Calculated properties

Within DFT-LDA, the FeVSi₂ (100) surface (space group P2₁, No. 4) (film 9.1 angstroms in thickness) (remark: doubtful) is found to have a density of states N(E) averaged over approximately EF ± 0.2 eV of 1.018 states/eV per atom.

Within DFT (PBEsol), the Co₃Cu₂ (001) surface (space group C2/m, No. 12) (film 7.9 angstroms in thickness) is found to have a density of states N(E) averaged over approximately EF ± 0.2 eV of 1.056 states/eV per atom, a spin polarization near the Fermi level of -66.02 % and a largest on-site spin moment of 1.662 μ_B.